First-principles data

Formula  Space group  System  Method  Remark  Result
one molybdenum atom on free-standing graphene with a six-atom hole (one ring) whose 6 rim atoms each carry one fluorine atom  -  -  r2SCAN+rVV10  this method missed its lab check; a lower state that displaces an atom of the sheet isn't counted  maximum binding energy over all sites, relative to the free atom (positive = bound) 0.64 eV; most favorable site energy measured from bulk molybdenum 5.35 eV; energy at the most stable site relative to an adatom on the pristine sheet -0.34 eV
zinc-blende SiGe  F-43m, #216  F–vacancy defect pair (F_i–v_Si), an ordered alloy, net spin 2 μB at charge -1 and 1 μB at charge -2  DD-r2SCAN  the same atoms are lower as another defect; the spin is unsure; such barriers missed their lab check, and real ones can be far lower  classical e⁻ capture barrier (CCD curve crossing, q_initial = -1) 0.01 eV; Marcus barrier for electron capture in charge state -1 0.01 eV; Marcus barrier for hole capture in charge state -2 1.26 eV
monoclinic ZrHfO4  Pc, #7  Cu substitutional on Hf, net spin 3 μB at charge +2 and 4 μB at charge +1, in a metastable form at charge +1  HISS  the same atoms are lower as another defect; one charge is never the lowest (negative U)  generalised configuration coordinate offset ΔQ between the +2 and +1 charge states 2.97 amu^½ Å; largest atom displacement on changing charge state, +2/+1 0.26 angstrom
α-PbO2-type (TiO2)_8 cell with In occupying 2 and W occupying 1 of the Ti positions  -  lowest arrangement found, stress-free  r2SCAN+rVV10  this method missed its lab check; these methods wrongly put other TiO2 phases below rutile; the α-PbO2-type cell's phonons weren't tested  E − E_rutile -85.0 meV per formula unit